Simulation summary

Crystal; System; Functional; Remark; Result
elementary step CH3OH* + * → CH3O* + H* on Ir(211); -; rev-vdW-DF2; this method missed its lab check; "transition-state energy relative to the adsorbed reactant 0.55 eV; transition-state energy relative to the gas-phase reactant -0.36 eV"
CNH* dissociation into NH* and C* on Ru(0001); -; rev-vdW-DF2; this method missed its lab check; transition-state energy relative to the adsorbed reactant 0.94 eV
the reaction MoO2Cl2* → MoO2Cl* + Cl* on Mo(110) precovered with 5.3 H per nm²; 1.12 nm² cell; r2SCAN+rVV10//rev-vdW-DF2; "the same calculation in rev-vdW-DF2 missed its lab check on clean surfaces' barriers; it may split as it lands"; transition-state energy relative to the adsorbed reactant 0.43 eV
the reaction C2H4* → 2 CH2* on Ni(111); -; r2SCAN+rVV10//rev-vdW-DF2; the same calculation in rev-vdW-DF2 missed its lab check; "transition-state energy relative to the adsorbed reactant 0.95 eV; transition-state energy relative to the gas-phase reactant -0.34 eV"
the reaction SiN* → N* + Si* on Si-terminated NiSi2(111); -; optB88-vdW//rev-vdW-DF2; "the same calculation in rev-vdW-DF2 missed its lab check; the surface itself rearranges"; transition-state energy relative to the adsorbed reactant 1.07 eV
reaction HMe-amd* → Me-amd* + H* on Cu(111); HMe-amd: N,N'-dimethylacetamidine, Me-amd: N,N'-dimethylacetamidinate; optB88-vdW//rev-vdW-DF2; the same calculation in rev-vdW-DF2 missed its lab check; "transition-state energy relative to the adsorbed reactant 0.88 eV; transition-state energy relative to the gas-phase reactant -0.21 eV"
O atom transfer from adsorbed HCHO to the Al-terminated Al3Ti(110) surface, leaving CH2*; -; r2SCAN+rVV10//rev-vdW-DF2; the same calculation in rev-vdW-DF2 missed its lab check; "transition-state energy relative to the adsorbed reactant 0.41 eV; transition-state energy relative to the gas-phase reactant -1.29 eV"
AlH(N(CH3)3)* decomposition to AlH* and N(CH3)3* over Rh(111); -; RPBE//rev-vdW-DF2; -; transition-state energy relative to the adsorbed reactant 1.09 eV
the reaction SiH3N(CH3)2* → SiH2N(CH3)2* + H* on Si-terminated CoSi2(111); -; rev-vdW-DF2; "this method missed its lab check; the saddle is mainly another motion than the bond's breaking"; "transition-state energy relative to the adsorbed reactant 0.42 eV; transition-state energy relative to the gas-phase reactant -0.58 eV"
the reaction AlCpCl* → AlCl* + (Cp)* on Al-terminated γ-TiAl(110); -; RPBE//rev-vdW-DF2; the saddle has no imaginary mode on a rigid slab; transition-state energy relative to the adsorbed reactant 0.42 eV
surface reaction C2H2* → 2 CH* over the Si-terminated (112) plane of tetragonal MoSi2; -; r2SCAN+rVV10//rev-vdW-DF2; "the same calculation in rev-vdW-DF2 missed its lab check; the surface itself rearranges"; "transition-state energy relative to the adsorbed reactant 1.20 eV; transition-state energy relative to the gas-phase reactant -1.39 eV"
CoH(PF3)2(ads) → Co(PF3)2(ads) + H(ads) on CoAl(110) with mixed Al/Co termination; -; optB88-vdW//rev-vdW-DF2; "the same calculation in rev-vdW-DF2 missed its lab check; the saddle has no imaginary mode on a rigid slab"; transition-state energy relative to the adsorbed reactant 0.20 eV